compound	symmetry	system	method	result
HfPdGa2	Pnma	(100) surface, 16.3 Å film	r²SCAN	average nearest-neighbor distance ⟨dNN⟩ 2.591 angstrom; extent of the slab's atomic coordinates along the surface normal 15.44 angstrom; minimum interatomic distance 2.435 angstrom
(010) monoclinic ordered Tl2S0.5Se0.5 surface	C2/m	thickness t = 4.4 Å	r²SCAN	average nearest-neighbor distance ⟨dNN⟩ 2.794 angstrom; extent of the slab's atomic coordinates along the surface normal 2.382 angstrom; minimum interatomic distance 2.773 angstrom
(100) CrB-type YGe surface	-	thickness t = 10.6 Å	r²SCAN	average nearest-neighbor distance ⟨dNN⟩ 2.791 angstrom; extent of the slab's atomic coordinates along the surface normal 8.609 angstrom; minimum interatomic distance 2.531 angstrom
(001) orthorhombic SnAg6Au5 surface	Immm	thickness t = 12.3 Å	r²SCAN	average nearest-neighbor distance ⟨dNN⟩ 2.865 angstrom; extent of the slab's atomic coordinates along the surface normal 10.39 angstrom; minimum interatomic distance 2.826 angstrom
(110) cubic Ag2YLa surface	Fm-3m	thickness t = 7.8 Å	r²SCAN	average nearest-neighbor distance ⟨dNN⟩ 3.105 angstrom; extent of the slab's atomic coordinates along the surface normal 5.489 angstrom; minimum interatomic distance 3.030 angstrom
(100) tetragonal Ni2TiSi2 surface	P4/nmm	thickness t = 5.4 Å	r²SCAN	average nearest-neighbor distance ⟨dNN⟩ 2.296 angstrom; extent of the slab's atomic coordinates along the surface normal 4.256 angstrom; minimum interatomic distance 2.160 angstrom
(100) orthorhombic Ga2BN2P surface	Imm2	thickness t = 9.6 Å	HSE	average nearest-neighbor distance ⟨dNN⟩ 1.740 angstrom; extent of the slab's atomic coordinates along the surface normal 8.791 angstrom; minimum interatomic distance 1.438 angstrom
(110) tetragonal ZnRu2W surface	P4/mmm	thickness t = 8.6 Å	r²SCAN	average nearest-neighbor distance ⟨dNN⟩ 2.561 angstrom; extent of the slab's atomic coordinates along the surface normal 7.021 angstrom; minimum interatomic distance 2.492 angstrom
(010) monoclinic Sc2Fe2CSn2 surface	C2/m	thickness t = 8.4 Å	r²SCAN	average nearest-neighbor distance ⟨dNN⟩ 2.193 angstrom; extent of the slab's atomic coordinates along the surface normal 7.054 angstrom; minimum interatomic distance 1.805 angstrom
tetragonal PuOI	P4/nmm	free-standing 2D crystal, 1 monolayer	rev-vdW-DF2	average nearest-neighbor distance ⟨dNN⟩ 2.657 angstrom; vertical distance between the top and bottom atoms 6.045 angstrom; a 3.972 angstrom
(001) monoclinic TiBaS4 surface	C2/c	thickness t = 8.3 Å	HSE	average nearest-neighbor distance ⟨dNN⟩ 2.307 angstrom; extent of the slab's atomic coordinates along the surface normal 7.390 angstrom; minimum interatomic distance 2.068 angstrom
MnCo3Al4	P4/mmm	(110) surface, 8.0 Å film	GGA-PBEsol	average nearest-neighbor distance ⟨dNN⟩ 2.417 angstrom; extent of the slab's atomic coordinates along the surface normal 6.232 angstrom; minimum interatomic distance 2.374 angstrom
(11-20) rhombohedral HgCs4P2 surface	R-3m	thickness t = 12.2 Å	HSE	average nearest-neighbor distance ⟨dNN⟩ 3.025 angstrom; extent of the slab's atomic coordinates along the surface normal 9.755 angstrom; minimum interatomic distance 2.395 angstrom
(001) MnP-type NiSi surface	-	thickness t = 11.0 Å	r²SCAN	average nearest-neighbor distance ⟨dNN⟩ 2.262 angstrom; extent of the slab's atomic coordinates along the surface normal 9.800 angstrom; minimum interatomic distance 2.237 angstrom
(10-10) hexagonal CsC8 surface	P6/mmm	thickness t = 8.6 Å	GGA-PBEsol	average nearest-neighbor distance ⟨dNN⟩ 1.609 angstrom; extent of the slab's atomic coordinates along the surface normal 9.121 angstrom; minimum interatomic distance 1.421 angstrom
(010) monoclinic In3Rh2La3 surface	C2/m	thickness t = 7.2 Å	r²SCAN	average nearest-neighbor distance ⟨dNN⟩ 2.713 angstrom; extent of the slab's atomic coordinates along the surface normal 5.113 angstrom; minimum interatomic distance 2.447 angstrom
(10-10) hexagonal Pd3Ti3Ge2Si surface	P-62m	thickness t = 5.7 Å	r²SCAN	average nearest-neighbor distance ⟨dNN⟩ 2.522 angstrom; extent of the slab's atomic coordinates along the surface normal 4.107 angstrom; minimum interatomic distance 2.427 angstrom
(100) tetragonal CoZrGe surface	P4/nmm	thickness t = 3.8 Å	r²SCAN	average nearest-neighbor distance ⟨dNN⟩ 2.391 angstrom; extent of the slab's atomic coordinates along the surface normal 2.440 angstrom; minimum interatomic distance 2.342 angstrom
Hf2Ni3CuAl2	P3m1	(11-20) surface, 4.1 Å film	r²SCAN	average nearest-neighbor distance ⟨dNN⟩ 2.443 angstrom; extent of the slab's atomic coordinates along the surface normal 2.280 angstrom; minimum interatomic distance 2.391 angstrom
(100) ThCr2Si2-type Rh2SrAs2 surface	-	thickness t = 4.0 Å	r²SCAN	average nearest-neighbor distance ⟨dNN⟩ 2.519 angstrom; extent of the slab's atomic coordinates along the surface normal 3.354 angstrom; minimum interatomic distance 2.346 angstrom
Ti2MoAl	P4/mmm	(110) surface, 13.7 Å film	r²SCAN	average nearest-neighbor distance ⟨dNN⟩ 2.689 angstrom; extent of the slab's atomic coordinates along the surface normal 11.69 angstrom; minimum interatomic distance 2.613 angstrom
Y5P4S	-	(100) film, about 9 Å thick ({310} on the underlying cubic axes), with La for the outermost Y	GGA-PBEsol	average nearest-neighbor distance ⟨dNN⟩ 2.723 angstrom; vertical distance between the top and bottom atoms 8.137 angstrom; distance from a substituent to the closest unsubstituted atom of the slab 2.789 angstrom
Ba2HoNbO6	Fm-3m	(110) surface, 8.9 Å film	GGA-PBEsol	average nearest-neighbor distance ⟨dNN⟩ 2.140 angstrom; extent of the slab's atomic coordinates along the surface normal 8.432 angstrom; minimum interatomic distance 1.837 angstrom
(100) orthorhombic RuTiSi surface	Pnma	thickness t = 6.0 Å	r²SCAN	average nearest-neighbor distance ⟨dNN⟩ 2.412 angstrom; extent of the slab's atomic coordinates along the surface normal 5.264 angstrom; minimum interatomic distance 2.337 angstrom
(11-20) hexagonal InAuHf surface	P-6m2	thickness t = 7.0 Å	r²SCAN	average nearest-neighbor distance ⟨dNN⟩ 2.821 angstrom; extent of the slab's atomic coordinates along the surface normal 5.340 angstrom; minimum interatomic distance 2.684 angstrom
Y3Sn7	Cmmm	(010) surface, 13.1 Å film	r²SCAN	average nearest-neighbor distance ⟨dNN⟩ 3.133 angstrom; extent of the slab's atomic coordinates along the surface normal 11.24 angstrom; minimum interatomic distance 3.117 angstrom
(110) orthorhombic BiIn2Te surface	Cmcm	thickness t = 9.1 Å	r²SCAN	average nearest-neighbor distance ⟨dNN⟩ 2.944 angstrom; extent of the slab's atomic coordinates along the surface normal 7.718 angstrom; minimum interatomic distance 2.870 angstrom
(110) cubic AlAu2Ti surface	Fm-3m	thickness t = 9.0 Å	r²SCAN	average nearest-neighbor distance ⟨dNN⟩ 2.731 angstrom; extent of the slab's atomic coordinates along the surface normal 6.901 angstrom; minimum interatomic distance 2.701 angstrom
(001) tetragonal Rh2Ru surface	I4/mmm	thickness t = 5.7 Å	r²SCAN	average nearest-neighbor distance ⟨dNN⟩ 2.605 angstrom; extent of the slab's atomic coordinates along the surface normal 3.574 angstrom; minimum interatomic distance 2.605 angstrom
(010) monoclinic NbAlCa2O6 surface	P21/c	thickness t = 8.1 Å	HSE	average nearest-neighbor distance ⟨dNN⟩ 1.946 angstrom; extent of the slab's atomic coordinates along the surface normal 7.357 angstrom; minimum interatomic distance 1.751 angstrom
(010) orthorhombic Rh5VTi6 surface	Cmmm	thickness t = 12.9 Å	r²SCAN	average nearest-neighbor distance ⟨dNN⟩ 2.593 angstrom; extent of the slab's atomic coordinates along the surface normal 10.89 angstrom; minimum interatomic distance 2.519 angstrom
(100) tetragonal Co2YGe2 surface	I4/mmm	thickness t = 5.8 Å	r²SCAN	average nearest-neighbor distance ⟨dNN⟩ 2.411 angstrom; extent of the slab's atomic coordinates along the surface normal 4.151 angstrom; minimum interatomic distance 2.226 angstrom